First-principles data

Crystal & System & Functional & Remark & Result \\
\hline
SiO$_{2}$-covered Si(001) strained by 1.5% in biaxial compression & Si atom (bonded to 1 H at 1.52 Å and 4 O at 1.70 to 1.72 Å; bonded to the added H; 5.4 Å into the amorphous SiO2 from the interface) at interstitial H (charge -1; 5.1 Å into the amorphous SiO2 from the interface) in a stack & r2SCAN ΔSCF on HSE06 geometries & atoms' shifts narrowly missed their lab check; one small model of the interface; the frozen core made Si's shifts 12% too large in test molecules; includes this model's interface dipole & Si 2p binding energy minus its mean over interior atoms of the silicon without the defect 2.25 eV \\
monoclinic gallium sesquioxide & Ca dopant on a Ga site next to the Ga self-interstitial, charge 0, on the Ga site with 6 O at 1.94 to 2.07 Å & r²SCAN & such values missed their lab check & initial-state ΔBE(O 1s) vs. defect-free crystal (single atom at r = 3.2 Å from defect center) -0.37 eV; initial-state ΔBE(O 1s) vs. defect-free crystal (single atom at r = 3.4 Å from defect center) -0.85 eV; initial-state ΔBE(O 1s) vs. defect-free crystal (single atom at r = 3.9 Å from defect center) -0.58 eV; initial-state ΔBE(O 1s) vs. defect-free crystal (single atom at r = 6.3 Å from defect center) 0.50 eV \\
amorphous InGaZnO4 with 6.9 OH per nm² & band of the W-F stretch of F bonded to W (mixed with the bend of OH bonded to two Zn; the lower in wavenumber of 2 such; one mode per cell) at the reacting site before the step O-H* + O-WF5* → (O)2WF4* + HF (earlier: WF6 binds at O-H and loses F as HF), 1.2 nm² cell & PBEsol & not checked against measurements; one small patch, and a learned potential made the glass & IR intensity per cell with the field normal to the surface 18 km/mol \\
regular Si atom (as a self-trapping site) near the interface of HfO2/SiO2 on Si(001) & 2.4 Å into the amorphous SiO2 from interface 1, the upper (001) face of Si against SiO2, at a site bonded to 4 O & TASK & one site in one model; shallow levels aren't counted & stable charge q for E$_{V}$ ≤ E$_{F}$ ≤ E$_{C}$ of Si 0.00 e \\
α-aluminum(III) oxide & Zn dopant on an Al site next to a Zn dopant on an Al site, charge +1, spin 3/2, about C1 symmetry, nucleus: Zn with 6 O at 1.92 to 2.08 Å, part of the defect, 1.99 Å from the atom with the most spin & r2SCAN on HSE06 geometries & the ground state is unsure; the isotropic part lacks core polarization & ⁶⁷Zn Fermi contact parameter a -26.2 MHz; ⁶⁷Zn anisotropic hyperfine constant b (A∥ = a + 2b) -3.46 MHz \\
Tm-doped, O-deficient tetragonal Hf$_{0.5}$Zr$_{0.5}$O$_{2}$ (P42/nmc) with Tm on 6.25% of cation sites and compensating vacancies on 1.56% of O sites & stress-free, one quasi-random Hf15Zr15Tm2O63 cell & r2SCAN+rVV10 & not checked against measurements & mean high-frequency relative permittivity 4.88 \\
Ga$_{2}$S$_{2}$Se quintuple layer of α-In$_{2}$Se$_{3}$ type (Se-Ga-S-Ga-S from the top) & the polar form is the one with its fourfold metal below, uniform polarization reversal at fixed lattice & PBEsol & not checked against measurements & polarisation switching barrier measured from the polar form 120.54 meV per 5-atom cell; backward polarization reversal barrier from the reversed form 90.29 meV per 5-atom cell \\
wurtzite Al$_{0.86}$Sc$_{0.14}$N(0001) film sandwiched between Nb-terminated NbN(111) electrodes under short-circuit conditions & 8 cation planes thick, ordered alloy with zigzag chains of the rarer cation, rock-salt NbN strained to fit the film, abrupt single-domain model & PBEsol on r2SCAN+rVV10 geometries & not checked against measurements & electric field across the film thickness (negative when opposing the polarisation) 5.1 MV/cm \\